Simulation summary

With r²SCAN, we obtain for the (010) surface of orthorhombic Hf$_{2}$Ti$_{2}$NbN$_{5}$ [No. 44] (8.8 Å thick film) (remark: doubtful: it includes the strain energy of another functional's geometry) a surface energy γ of 1.47 J/m².

Calculations on the (110) surface of half-Heusler ScPdSb [No. 216] (4.4 Å thick film) with BLYP (remark: doubtful: it includes the strain energy of another functional's geometry) yield a surface energy γ of 0.77 J/m².

With GGA-PBE, we obtain for the (100) surface of PbFCl-type BaFI (6.9 Å thick film) a surface energy γ of 0.39 J/m².

Calculations on the (10$\bar{1}$0) surface of hexagonal ZrRu$_{2}$ [No. 194] (4.4 Å thick film) with r²SCAN (remark: doubtful: it includes the strain energy of another functional's geometry) yield a surface energy γ of 2.53 J/m².

With SevenNet-0 (machine-learned potential), we obtain for the (11$\bar{2}$0) surface of rhombohedral ordered Mg$_{0.5}$Zn$_{0.5}$Te [No. 160] (4.4 Å thick film) a surface energy γ of 0.20 J/m².

With GGA-PBE, we obtain for the (100) surface of monoclinic MgSiO$_{3}$ [No. 12] (20.8 Å thick film) a surface energy γ of 0.92 J/m².

With GGA-PBE, we obtain for the (11-20) surface of NaRuO2 [R-3m] (4.7 Å film) a surface energy γ of 1.22 J/m².

With EAM (force field), we obtain for the (111) surface of cubic Ta [No. 229] (8.5 Å thick film) a surface energy γ of 2.52 J/m². When Ta (bcc, Im-3m) is measured, the mean surface energy is 2.9 J/m² (value for 0 K).

Calculations on the (110) surface of tetragonal ZrMnAuIn [No. 99] (4.9 Å thick film) with MACE-MPA-0 (machine-learned potential) yield a surface energy γ of 0.89 J/m².

Calculations on the (11-20) surface of TiMoC [P3m1] (4.5 Å film) with GGA-PBE (remark: doubtful: it includes the strain energy of another functional's geometry) yield a surface energy γ of 3.00 J/m².

With PET-MAD-S 1.6 (machine-learned potential), we obtain for the (001) surface of rock-salt LaS [No. 225] (8.7 Å thick film) a surface energy γ of 0.60 J/m².

Calculations on the (11$\bar{2}$0) surface of hexagonal Mg$_{2}$PCl [No. 187] (13.4 Å thick film) with MACE-MPA-0 (machine-learned potential) yield a surface energy γ of 0.25 J/m².

With r2SCAN+rVV10, we obtain for the (100) surface of alpha-cristobalite SiO$_{2}$ [No. 92] (7.5 Å thick film) a surface energy γ of 0.82 J/m². When SiO2 (phase not stated) is measured, the mean surface energy is 0.287 J/m² (surface free energy in vacuo).

With GGA-PBEsol, we obtain for the (010) surface of sinoite (Si$_{2}$N$_{2}$O) (11.0 Å thick film) a surface energy γ of 2.17 J/m².

Calculations on the (110) surface of tetragonal GeSe$_{2}$ [No. 122] (8.5 Å thick film) with PET-OMAD-S (machine-learned potential) yield a surface energy γ of 0.51 J/m².

With GGA-PBE, we obtain for the (010) surface of orthorhombic FeNi$_{3}$B$_{4}$ [No. 38] (5.7 Å thick film) (remark: doubtful: it includes the strain energy of another functional's geometry) a surface energy γ of 2.78 J/m².